When the reaction 1/2 [Cu(iPr-amd)]2(g) + 1/4 [Al(CH3)3]2(g) → Cu(s) + 1/2 Al(iPr-amd)(CH3)2(g) + 1/2 CH3CH(CH3)NC(CH3)NC(CH3)CH3(g) + 1/2 CH4(g) (iPr-amd: N,N'-diisopropylacetamidinate) is calculated with r2SCAN+rVV10//rev-vdW-DF2 (remark: this method missed its lab check, putting depositions too far uphill), the reaction energy (electronic) is -0.94 eV, the thermodynamic driving force as ΔG of reaction at 200 °C, each gas at 1 bar is -1.63 eV, the thermodynamic driving force as ΔG of reaction at 300 °C, each gas at 1 bar is -1.76 eV and the thermodynamic driving force as ΔG of reaction at 400 °C, each gas at 1 bar is -1.89 eV.
We ran rev-vdW-DF2 on SiHI2(ads) → SiI2(ads) + H(ads) on Mo3Si(110) (Si termination, O precoverage 5.9 nm⁻²) (A = 1.35 nm²) (remark: this method missed its lab check on clean surfaces' barriers; the layer rearranges into a higher form than its reference, and a lower one may exist; an adsorbed state may be short-lived) and found that its reverse reaction barrier with respect to separately adsorbed products is 0.47 eV.
We ran ωB97M-V//r2SCAN+rVV10 on H2O2 adsorbed at a hydroxylated wurtzite ZnO(0001) surface bearing 5.6 OH in bridging sites per nm² (coverage 0.92 per nm², reacted: split into O2H (on Zn) and H (on O), 1 O-H bond opened) (remark: not checked against measurements; the slab has an unscreened polarization field; other products may be lower) and found that its ΔE_ads, reactive, from the gas phase (exothermic < 0) is -1.52 eV.
When an O atom (neighbours Ga at 1.93 Å (which has 5 O), Ga at 1.99 Å (5 O), Ga at 2.03 Å (4 O), In at 2.28 Å (5 O); 2.35 Å from the defect) at an O vacancy (charge 0; the missing O was bonded to 1 In and 2 Ga; nearest metals Ga at 1.6 Å, Ga at 1.8 Å, In at 2.5 Å, Ga at 3.0 Å and Zn at 3.2 Å) in amorphous multicomponent oxide with In, Ga and Zn cations in a mole ratio of 1:3:2 is calculated with HSE06 on r2SCAN geometries (remark: such values missed their lab check; a learned potential made the glass), the nuclear quadrupole coupling constant C_Q of ¹⁷O is -2.07 MHz and the electric-field-gradient (EFG) asymmetry η is 0.54.
We ran HSE06 on the titanium vacancy (VTi) in rutile (titanium(IV) oxide) (total spin moment of 2 μB in the 0 charge state and 1 μB in the -1 charge state) (remark: one charge is never the lowest (negative U); depends on the cell's size; from an extrapolated curve; such values missed their lab check) and found that its relaxation energy in charge state 0, from the equilibrium geometry of charge state -1 is 1.62 eV.
When Se on Si's site next to Te on Si's site in diamond cubic Si [Fd-3m] (in its lowest form at each charge) is calculated with HSE06, the lowest principal value of the force dipole tensor at defect charge q = +1, Fermi level at the top of the valence band (positive when it dilates the crystal) is 8.0 eV, the middle principal elastic dipole moment at charge +1, Fermi level at VBM (sign convention: positive expands the crystal) is 8.0 eV and the largest principal value of the elastic dipole tensor in charge state +1 with the Fermi level at the VBM (positive for lattice expansion) is 15.2 eV.
When rock salt Al0.75Sc0.25N with Ca on 8.33% of the cation sites and Zr on 8.33% of the cation sites (stress-free, one quasi-random Al28Sc12Zr4Ca4N48 cell) is calculated with r2SCAN+rVV10, the cell volume normalized per cation site is 19.95 Å3.
When He bound to the Al vacancy in AlCTi2 [P6_3/mmc] is calculated with PBEsol on rescaled r2SCAN geometries (remark: not checked against measurements), the common logarithm of the vacancy content per matrix atom that puts half of the He in He–vacancy complexes at 100 °C is -25.3, the common logarithm of the vacancy content per matrix atom that puts half of the He in He–vacancy complexes at 400 °C is -14.4 and the common logarithm of the vacancy content per matrix atom that puts half of the He in He–vacancy complexes at 800 °C is -9.3.
We ran r2SCAN on r2SCAN+rVV10 geometries on the reaction Si-H + HCl → Si-Cl + H2 of one molecule with one Si-H bond in hydrogenated a-Si containing 10 atomic percent hydrogen (represented by H12Si108) (at a 1.5 Å bond chosen as representative, where the Si under attack has one H neighbor at 1.50 Å and three Si at 2.38, 2.39 and 2.41 Å, and the leaving H is bound to 1 Si) (remark: barely checked against measurements; a learned potential made the glass; probably about 0.2 eV too low, to judge by coupled cluster on molecules) and found that its ETS − E(lowest state of the molecule beside the bond) is 0.45 eV.
We ran HSE06 on r2SCAN geometries on an O atom (bonded to 1 In and 3 Ga; 2.48 Å from the defect) at an O vacancy holding one H (charge -1; as H on metal; the missing O was bonded to 1 In, 1 Ga and 2 Zn; nearest metals Zn at 1.9 Å, Zn at 2.0 Å, Ga at 2.2 Å, In at 2.2 Å and Ga at 3.4 Å) in amorphous In-Ga-Zn oxide (In:Ga:Zn = 1:4:1) (remark: such values missed their lab check; a learned potential made the glass; metals trap two of the electrons, and in HSE06 such forms are almost never as stable as charge +1; includes a lasting rearrangement of the glass) and found that its nuclear quadrupole coupling constant C_Q of ¹⁷O is 4.35 MHz.
When the reaction Si-O-H* + ZrCl4 → Si-O-ZrCl3* + HCl (next cycle's ligand exchange; following O-H* + SiCl4 → O-SiCl3* + HCl and then O-SiCl3* + H2O → O-SiCl2(OH)* + HCl and then O-SiCl2(OH)* + H2O → O-SiCl(OH)2* + HCl and then O-SiCl(OH)2* + H2O → O-Si(OH)3* + HCl; the grafted Si is bonded to one O of the surface) on α-cristobalite SiO2(101) surface with 4.9 single silanol groups/nm² (simulation cell of area 1.63 nm²) is calculated with RPBE//r2SCAN+rVV10 (remark: not checked against measurements), the binding energy of the reactant to the surface (negative if bound) is 0.01 eV, the ΔE_rxn (separated reactants → separated products) is 0.12 eV, the energy of the adsorbed products relative to the separated reactants, prior to desorption is 0.28 eV and the desorption energy E_des of the gaseous product is -0.16 eV.
We ran HISS on boron substituting for silicon with added hydrogen close to the interface between Si3N4 and Si(001) (0.7 angstroms inside the silicon from interface 1) (remark: one site in one model; one charge is only metastable; includes a wider rearrangement of the stack; the same calculation in HSE06 missed its lab check) and found that its thermodynamic transition level ε(+2/0) relative to the Si valence band maximum is -0.18 eV, its thermodynamic transition level ε(+1/0) relative to the Si valence band maximum is -0.41 eV, its thermodynamic transition level ε(0/-1) relative to the Si valence band maximum is 1.75 eV, its thermodynamic transition level ε(0/-2) relative to the Si valence band maximum is 1.63 eV and its thermodynamic transition level ε(-1/-2) relative to the Si valence band maximum is 1.51 eV.